formula; system; method; remark; initial-state Ga 1s core-level binding energy shift relative to the Ga average in the defect-free film [eV]; change in the atom's initial-state Ga 1s binding energy on introducing the defect [eV]
amorphous In-Ga-O with In:Ga = 1:2; "Ga atom (bonded to 4 O; 2.76 Å from the defect) at an O vacancy (charge +2; the missing O was bonded to 2 Ga; nearest metals Ga at 1.9 Å, Ga at 2.7 Å, Ga at 2.8 Å, In at 2.8 Å and Ga at 3.1 Å)"; r²SCAN; "not checked against measurements; a learned potential made the glass; without the cell's charged background, about 0.2 eV higher per unit of positive charge; with the core hole its sign may differ"; -0.26; -0.19
amorphous Ga-Zn-O with Ga:Zn = 2:1; "Ga atom (bonded to 5 O; 3.44 Å from the defect) at an O vacancy (charge 0; the missing O was bonded to 2 Ga and 1 Zn; nearest metals Ga at 1.4 Å, Ga at 1.5 Å, Zn at 2.1 Å, Zn at 3.1 Å and Ga at 3.1 Å)"; r²SCAN; "not checked against measurements; a learned potential made the glass; with the core hole its sign may differ"; 0.16; 0.06
amorphous multicomponent oxide with In, Ga and Zn cations in a mole ratio of 3:1:2; "Ga atom (bonded to 4 O; 3.03 Å from the defect) at an O vacancy holding two H (charge 0; as two H on metals; the missing O was bonded to 4 In; nearest metals In at 2.1 Å, In at 2.2 Å, In at 2.5 Å, In at 2.5 Å and Ga at 3.6 Å)"; r²SCAN; "not checked against measurements; a learned potential made the glass; with the core hole its sign may differ"; -0.04; -0.06
amorphous In-Ga-O with In:Ga = 1:1; "Ga atom (bonded to 4 O; 3.04 Å from the defect) at an O vacancy (charge 0; the missing O was bonded to 3 In and 1 Ga; nearest metals In at 1.7 Å, Ga at 1.8 Å, In at 2.2 Å, In at 2.6 Å and Ga at 3.0 Å)"; r²SCAN; "not checked against measurements; a learned potential made the glass; with the core hole its sign may differ"; -0.01; -0.04
amorphous In-Ga-O with In:Ga = 2:1; "Ga atom (bonded to 5 O; to 4 O without the defect; 2.58 Å from the defect) at an O vacancy holding one H (charge -1; as H on metal; the missing O was bonded to 2 In and 2 Ga; nearest metals In at 1.6 Å, In at 2.0 Å, Ga at 2.2 Å, Ga at 3.0 Å and Ga at 3.3 Å)"; r²SCAN; "not checked against measurements; a learned potential made the glass; it may ionize in a larger cell; metals trap two of the electrons, and in HSE06 such forms are almost never as stable as charge +1; includes a lasting rearrangement of the glass; without the cell's charged background, about 0.2 eV higher per unit of positive charge; with the core hole its sign may differ"; -0.15; -0.25
amorphous Ga-Zn-O with Ga:Zn = 5:1; "Ga atom (bonded to 4 O; to 5 O without the defect; 2.34 Å from the defect) at an O vacancy with one H 2.8 Å away (charge -1; as H on metal; the missing O was bonded to 3 Ga; the metals nearest to the vacant site are Ga at 1.5 Å, Ga at 1.6 Å, Ga at 2.3 Å, Ga at 2.9 Å and Ga at 3.1 Å)"; r²SCAN; "not checked against measurements; a learned potential made the glass; metals trap two of the electrons; without the cell's charged background, about 0.2 eV higher per unit of positive charge; with the core hole its sign may differ"; 0.04; 0.18
amorphous multicomponent oxide with In, Ga and Zn cations in a mole ratio of 5:1:6; "Ga atom (with a share of the trapped electrons; neighbours O at 1.86, 1.92 and 2.08 Å; nearest metal Zn at 2.40 Å; 2.67 Å from the defect) at an O vacancy holding one H (charge -1; as H on metal; the missing O was bonded to 3 In and 1 Ga; nearest metals In at 2.2 Å, In at 2.6 Å, Ga at 2.7 Å, In at 2.8 Å and In at 3.3 Å)"; r²SCAN; "not checked against measurements; a learned potential made the glass; it may ionize in a larger cell; metals trap two of the electrons, and in HSE06 such forms are almost never as stable as charge +1; without the cell's charged background, about 0.2 eV higher per unit of positive charge; with the core hole its sign may differ"; 0.02; 0.27
amorphous Ga-Zn-O with Ga:Zn = 1:2; "Ga atom (bonded to 5 O; 2.94 Å from the defect) at interstitial H (charge -1; as a hydroxyl; nearest metals Zn at 2.4 Å, Zn at 2.4 Å, Zn at 2.4 Å, Zn at 2.7 Å and Ga at 2.9 Å)"; r²SCAN; "not checked against measurements; a learned potential made the glass; it may ionize in a larger cell; metals trap two of the electrons, and in HSE06 such forms are almost never as stable as charge +1; includes a lasting rearrangement of the glass; without the cell's charged background, about 0.2 eV higher per unit of positive charge; with the core hole its sign may differ"; -0.04; 0.13